Computed values

Task: estimate the rev-vdW-DF2 result for W2NbC2Si [Amm2].
Answer: D(E) averaged from about 0.2 eV below to about 0.2 eV above E$_F$ 0.426 states/eV per atom

Q: What does r2SCAN meta-GGA give for C$_5$Nb$_2$Si$_2$Ti [P3m1] (lattice fixed to that of ZrNb$_2$Si$_2$C$_5$)?
A: The minimum optical phonon frequency ω$_{min}$ at the Γ point (imaginary modes negative) is 66.64 cm-1.

Task: estimate the HSE06 hybrid DFT result for Ag$_2$CdSe$_2$SnTe$_2$ [Fmm2].
Answer: formation enthalpy -0.37 eV per atom

Task: estimate the r2SCAN meta-GGA result for In3As2Sb [P31m].
Answer: volumetric mass density 5.560 g cm⁻³, mean NN distance 2.674 Å, unit cell dimension a 7.647 Å, lattice constant c 7.267 Å and average distance from the In site to its 4 nearest neighbors 2.713 Å

Task: estimate the PET-OMat-S (machine-learned potential) result for NiPd$_2$Ta [P4/mmm] (under biaxial strain of -2.4% in the (001) plane).
Answer: elastic strain energy 12.47 meV atom⁻¹ and average in-plane normal stress (+ tensile, − compressive) -5.901 GPa

Task: estimate the HISS+SOC result for BiSSb$_3$Te$_5$ [Pm] (-1.2% uniaxial strain parallel to [001]) (remark: doubtful: the gap is so narrow that the bands may be crossed or inverted).
Answer: calculated smallest direct gap 0.130 eV

Q: What does r2SCAN meta-GGA give for AgBa$_2$NNi [P4/mmm]?
A: The average volume per atom is 24.0 Å³/atom.

Task: estimate the r2SCAN meta-GGA result for AlSr [R-3m].
Answer: calculated E$_g$ 0.00 eV

Q: What does rVV10 give for Sb2Te5 [C2/m]?
A: The VRH shear modulus G is 8.00 GPa, the VRH Young's modulus is 20.63 GPa and the Voigt-Reuss-Hill Poisson ratio ν$_{VRH}$ is 0.290.

Q: What does AM05 give for AgCuRuTa [Pmmm]?
A: The average volume per atom is 14.6 Å³/atom.

Task: estimate the DFT (PBEsol) result for C$_4$CoHgN$_4$SSe$_3$ [P1] (lattice fixed to that of CdHgC$_4$N$_4$Se$_3$S).
Answer: highest spin magnetic moment among all atomic sites 2.267 μB

Q: What does DFT (PBEsol) give for Fe$_2$MnNb$_3$Ru$_6$ [Immm]?
A: The Voigt-Reuss-Hill Poisson ratio ν$_{VRH}$ is 0.321, the longitudinal wave speed c$_L$ in a polycrystal is 6.040 km s⁻¹, the polycrystalline transverse sound velocity is 3.098 km s⁻¹ and the θ$_D$^el is 426.4 K.

Q: What does DFT (PBEsol) give for ScTaMo4 [F-43m]?
A: The minimum optical phonon frequency ω$_{min}$ at the Γ point (imaginary modes negative) is 134.5 cm-1, the electron-phonon interaction constant lambda is 0.294 and the conduction-electron mean free path at room temperature is 10.17 nm.

Task: estimate the SOGGA result for Ba$_2$BrCIN$_2$ [Cm] (at p = 1.5 GPa).
Answer: minimum optical phonon frequency ω$_{min}$ at the Γ point (imaginary modes negative) 58.57 cm-1, mean high-frequency relative permittivity 3.878 and orientationally averaged refractive index in the long-wavelength limit 1.969

Q: What does DFT-LDA give for KNO$_3$ [R32]?
A: The calculated E$_g$ is 2.98 eV.

Q: What does DFT (PBEsol) give for CuInTiZn [F-43m]?
A: The direction-averaged Drude plasma frequency is 3.441 eV, the orientation-averaged ρλ product is 15.93 10⁻¹⁶ Ω m², the Voigt-Reuss-Hill Poisson ratio ν$_{VRH}$ is 0.348, the longitudinal wave speed c$_L$ in a polycrystal is 4.675 km s⁻¹, the polycrystalline transverse sound velocity is 2.259 km s⁻¹ and the θ$_D$^el is 303.8 K.

Q: What does rMS-RPBEl give for CdInNiRh [F-43m]?
A: The average volume per atom is 15.8 Å³/atom.

Task: estimate the DFT (PBEsol) result for AlAsInP [P-4m2] (remark: without LO-TO splitting).
Answer: highest-frequency Γ mode without LO–TO splitting 401 cm-1

Task: estimate the DFT-LDA result for HfS$_6$Zr$_2$ [C2/m] (remark: doubtful).
Answer: m$_e$* 0.61 mₑ

Task: estimate the r2SCAN+SOC result for BaIn$_2$ [P6$_3$/mmc].
Answer: formation enthalpy -0.64 eV per atom

Q: What does r2SCAN meta-GGA give for CdS$_2$Zn [I-42d]?
A: The formation enthalpy is -0.91 eV per atom.

Q: What does TM give for Al$_4$Fe$_5$Si [P4/mmm] (under biaxial strain of +1.5% in the (110) plane)?
A: The D(E) averaged from about 0.2 eV below to about 0.2 eV above E$_F$ is 1.000 states/eV per atom, the spin polarization near E$_F$ is -69.80 % and the highest spin magnetic moment among all atomic sites is 0.810 μB.

Task: estimate the r2SCAN meta-GGA result for Nb$_2$Pt [I4/mcm].
Answer: ρλ along the c-axis 12.21 10⁻¹⁶ Ω m²

Task: estimate the HISS result for In$_2$MgSrZn [I-4m2].
Answer: calculated E$_g$ 0.00 eV